HSE06 on r2SCAN geometries gives an H that isn't a hydroxyl's at an O vacancy holding one H (charge 0; with one electron trapped on metals) in non-crystalline In–Ga–Zn oxide with [In]:[Ga]:[Zn] = 1:4:1 (remark: not checked against measurements; a learned potential made the glass; such forms are almost never the stable ones; most sites may ionize in a larger cell; some sites aren't minima in HSE06; some sites have a separate and much higher structure than the next lower charge's) an isotropic ¹H hyperfine coupling (mean over 21 sites) of 71 MHz, an isotropic ¹H hyperfine coupling (lowest of 21 sites) of -23 MHz, an isotropic ¹H hyperfine coupling (highest of 21 sites) of 592 MHz, a scatter (1σ) of the isotropic ¹H hyperfine coupling (over 21 sites) of 138 MHz, an isotropic ¹H hyperfine coupling (mean over the 4 sites where it's bonded to 1 Ga) of 32 MHz and an isotropic ¹H hyperfine coupling (mean over the 9 sites where it's bonded to 2 Ga) of 90 MHz.

HSE06-D3(BJ)//r2SCAN+rVV10 predicts that the ligand transfer O* + SOF2 → O-SOF* + F*, which hands F to a top In atom (originally bonded to 5 O) on bare bixbyite In2O3(111) surface (1.78 nm² cell) (remark: not checked against measurements; a higher saddle may lie on the way; a ligand has nearly transferred in the adsorbed state) has an activation barrier (from the adsorbed state) of 1.14 eV and an overall barrier (largest rise from any state to a later one) of 1.14 eV.

DFT (PBEsol) predicts that the zirconium–vacancy complex (ZrY–VY) in cubic Y2O3 (space group Ia-3) (in the lowest form on its migration path) (remark: a rival form or path lies close; not checked against measurements) has a lowest principal value of the elastic dipole (positive if it expands the crystal) (charge -2, Fermi level at the valence band top) of -2.0 eV, a middle principal value of the elastic dipole (positive if it expands the crystal) (charge -2, Fermi level at the valence band top) of 1.2 eV and a highest principal value of the elastic dipole (positive if it expands the crystal) (charge -2, Fermi level at the valence band top) of 9.4 eV.

r2SCAN meta-GGA gives Zn_i at the P core of the Lomer edge dislocation in GaP (space group F-43m) (Burgers vector 1/2⟨110⟩, line along ⟨110⟩, glide plane (001), core structure: 5/7 ring, one defect per 15.4 Å of line) (remark: this method missed its lab check in Si; may be much too strong, as the cell's other dislocations add to the shear; the crystal between the cell's cores is strongly sheared) a binding energy to the dislocation (positive if they attract, Fermi level 0.34 eV above the valence band) of 0.50 eV and a binding energy to the dislocation (positive if they attract, Fermi level 1.14 eV above the valence band) of 2.26 eV.

rev-vdW-DF2//r2SCAN+rVV10 predicts that the reaction GeCl4(g) + H* → GeCl3* + HCl(g) (exchange with a surface group; the two bonds swap partners) at a surface Si atom on hydrogen-terminated Si(111) surface (1.15 nm² cell) (remark: not checked against measurements) has an adsorption energy before reaction (negative if bound) of -0.29 eV, a reaction energy (from the separated reactants to the separated products) of -0.25 eV, a reaction energy (from the separated reactants to the adsorbed products, before desorption) of -0.47 eV and a desorption energy of the gaseous product of 0.23 eV.

r2SCAN+rVV10//rev-vdW-DF2 gives the reaction 31 Ni(Me-amd)2(g) + 12 SiHCl3(g) → Ni31Si12(s) + 62 CH3NC(CH3)NCH2(g) + 19 H2(g) + 36 HCl(g) (Me-amd: N,N'-dimethylacetamidinate) (remark: this method missed its lab check, putting depositions too far uphill) an electronic reaction energy of 74.44 eV, a reaction free energy with each gas at 1 bar (200 °C) of 12.89 eV, a reaction free energy with each gas at 1 bar (300 °C) of 2.13 eV and a reaction free energy with each gas at 1 bar (400 °C) of -8.66 eV.

harmonic transition-state theory on rev-vdW-DF2 gives the reaction Ir(EtCp)(chd)* + O* → Ir(cyclo[C(CHCH3)CHCHCHCH])(chd)* + OH* on Ir(211) precovered with 7.7 O per nm² (1.82 nm² cell, chd: 1,3-cyclohexadiene) (remark: this method missed its lab check on clean surfaces' barriers; an adsorbate's ring lies on the surface, and has nearly left its metal; may be too fast, as any rise to the separated fragments isn't counted) a log10 of the forward rate constant in s⁻¹ (200 °C, per site at unit coverages) of -2.0, a log10 of the forward rate constant in s⁻¹ (300 °C, per site at unit coverages) of 0.6 and a log10 of the forward rate constant in s⁻¹ (400 °C, per site at unit coverages) of 2.5.

HSE06+D3(BJ) gives the O interstitial near the amorphous HfO2/monolayer MoS2 interface (3.7 Å into the amorphous HfO2 from interface 2, bonded to 1 Hf + 1 O at charge +1, bonded to 3 Hf at charge -2) (remark: one site in one model; its depth differs with its charge) a net spin moment (charge state +1) of 1 μB, a length of the O atom's shortest bond, to O (charge state +1) of 1.342 Å, an intrinsic atomic orbital (IAO) charge of the O atom (charge state +1) of -0.06 e and a largest Hirshfeld spin of one atom, on O (charge state +1) of 0.67 μB.

r2SCAN+rVV10 gives initially unpassivated molybdenum (100) surface with hydrogen adsorbed to an areal density of 10.1 atoms/nm² (0.79 nm² cell) (remark: from a provisional projection; r2SCAN+rVV10's magnetism here may be an artefact) a mean ICOHP of the intact back bonds to Mo before the modification (surface Mo bonded to 2 H of the added atoms) of -2.18 eV and a mean ICOHP of the intact back bonds to Mo after the modification (surface Mo bonded to 2 H of the added atoms) of -1.79 eV.

r2SCAN+rVV10 gives initially bare GaAs(110), after adsorbing 13.3 F per nm² (1.35 nm² cell) (remark: a rebuilt layer, which a real surface needn't reach) a mean Bader charge before the modification (lifted surface Ga bonded to 6 F of the added atoms) of 0.68 e and a mean Bader charge after the modification (lifted surface Ga bonded to 6 F of the added atoms) of 2.18 e.

binary-encounter-Bethe (BEB) theory on Hartree-Fock orbitals with an ωB97M-V threshold gives gaseous MoO (name: molybdenum monoxide) (remark: not checked against measurements) an electron-impact ionization rate coefficient (Maxwellian electrons, kT = 2 eV) of 6.7e-16 m³/s, an electron-impact ionization rate coefficient (Maxwellian electrons, kT = 3 eV) of 3.5e-15 m³/s and an electron-impact ionization rate coefficient (Maxwellian electrons, kT = 5 eV) of 1.6e-14 m³/s.

binary-encounter-Bethe (BEB) theory on G0W0 levels//ωB97X-D3(BJ) gives gaseous Rh(hfac)(C2H4) (name: (ethylene)(hexafluoroacetylacetonato)rhodium) (remark: not checked against measurements) a peak total electron-impact ionization cross section of 30.6 Å² and an electron energy at the peak of the ionization cross section of 94 eV.

ωB97M-V/SMD//B3LYP-D4 predicts that Sn-O bond breaking by HF(aq) plus H3O⁺(aq) in SnO2 modeled as a Sn(OH)2F-OSn(OH)3 cluster (3 further explicit waters, etchant at 1 mol/L, its parts already together, a path on which the metal first binds the new group) (remark: this method missed its lab check; includes the metal's uptake of water; the metal may hold too few waters; forms with a further bridge, which can be much lower, were left out) has a Gibbs energy of the reactant complex relative to the separated reactants (25 °C) of -135.0 kJ/mol.

PBE0-D3(BJ)//ωB97X-D3(BJ) gives the Zr(NH2)F3···NH3 precursor complex on the gas-phase protolysis pathway to Zr(NH2)2F2 + HF (singlet) (remark: not checked against measurements) an enthalpy at 298 K relative to the separated reactants of -79.4 kJ/mol.

RPBE gives the Pd dopant in an asymmetrical Σ9 [1-10] (111)/(-1-15) tilt grain boundary of FCC Cu (one solute atom per 1.00 nm²) (remark: the same calculation in r2SCAN missed its lab check) a segregation energy from a substitutional site in bulk Cu (negative if bound) (most stable site) of -0.19 eV.

optB88-vdW//rev-vdW-DF2 gives formation of cyclo[C(CH2CH3)CH2CH2CH2CH]* and H* from cyclo[C(CH2CH3)CH2CH2CH2CH2]* on the Rh(100) facet (remark: not checked against measurements) a reaction energy (each species adsorbed separately) of -0.53 eV.

RPBE//rev-vdW-DF2 predicts that AlH3(N(CH3)3) adsorbed on Al/Sc-terminated Al3Sc(111) precovered with 2.5 (MeCp) per nm² (2.03 nm² cell) (remark: the same calculation in rev-vdW-DF2 missed its lab check on clean surfaces; the surface itself rearranges; the layer rearranges into a higher form than its reference, and a lower one may exist; it may split as it lands; an adsorbed state may be short-lived; may include a further rebuilding of the surface; the clean surface's cell may differ in width; it binds differently on the clean surface) has a change in adsorption energy from the clean surface (positive if weaker) of 1.21 eV.

HSE06 ΔSCF on r2SCAN+rVV10 geometries predicts that an F atom (in a molecule with no bond to the surface; bonded to C; F-C 1.31 Å; one of 4 alike) of intact adsorbed hexafluorobutadiene on amorphous SiO2 with a surface OH density of 4.1 nm⁻² (coverage 0.69 per nm²) (remark: not checked against measurements; one small patch, and a learned potential made the glass; the surface is metastable, as it has a lower form) has a core-level F 1s binding-energy shift (relative to F bonded to C in gaseous C4F6, F-C 1.31 Å) of -0.81 eV.

TASK gives an O vacancy with added H near the Al2O3/4H-SiC(0001) interface (0.8 Å into the amorphous Al2O3 from interface 1, the Si face, (0001), of 4H-SiC against Al2O3) (remark: one site in one model; a metastable level in HSE06; the passivant doesn't stay bonded at the defect; the same calculation in HSE06 missed its lab check) a transition level above valence band of 4H-SiC (+3/+2) of 0.50 eV.

PBEsol on r2SCAN geometries predicts that a substitutional iron dopant (FeOs) in Os (space group P63/mmc) has a magnetic moment of Fe of 0 μB.

DD-r2SCAN gives Fe on Hf's site in HfZrO4 (space group Pc) (net spin 5 μB at charge -1 and 4 μB at charge -2) a mass-weighted displacement ΔQ between the charge states (-1/-2) of 1.68 amu^½ Å and a largest displacement of an atom between the charge states (-1/-2) of 0.18 Å.

r2SCAN on r2SCAN+rVV10 geometries gives a surface O atom (bonded to 2 Hf, and to C of the adsorbate; 0.8 Å below the adsorbate-free surface's top heavy atom) beside intact adsorbed HCHO on hydroxyl-covered monoclinic HfO2(-111) with OH densities of 2.3 nm⁻² (terminal) and 2.3 nm⁻² (bridging) (coverage 0.76 per nm²) (remark: a bond of the surface opens) a Bader charge of O (ground state) of -1.25 e and a Bader charge of O (with the core hole, counting its charge) of -0.75 e.

optB88-vdW on rev-vdW-DF2 geometries predicts that an ordered monolayer of the phosphonic acid C6H7O3P (R-PO(OH)2 → RPO3* + H2, R = phenyl) on clean Ni(111) (3.85 molecules per nm², 2 per cell) (remark: not checked against measurements; noisy by about 0.05 eV) has a work function of the uncoated surface of 5.38 eV.

binary-encounter-Bethe (BEB) theory on Hartree-Fock orbitals with an ωB97M-V threshold predicts that gaseous Al(hfac) (name: (hexafluoroacetylacetonato)aluminium) (remark: this method missed its lab check) has a peak total electron-impact ionization cross section of 17.2 Å².